DFT results

Y7Ni2Se2 in #44 by DFT-r2SCAN → on-site magnetic moment m_Ni 0.05 μB